With HSE06 on r²SCAN geometries, we obtain for an H atom (neighbours In at 1.83 Å (which has 4 O), Zn at 2.11 Å (4 O); nearest O at 2.58 and 2.59 Å) at interstitial H (charge -1; as H on metal; nearest metals In at 1.8 Å, Zn at 2.1 Å, In at 2.6 Å, Zn at 2.8 Å and In at 3.0 Å) in amorphous In-Ga-Zn-O (In:Ga:Zn = 4:1:1) (remark: such values missed their lab check, which had only other elements; a learned potential made the glass; usually not the lowest form at this charge) a ²H quadrupole coupling constant C_Q of 0.051 MHz and a quadrupole asymmetry parameter η of 0.13.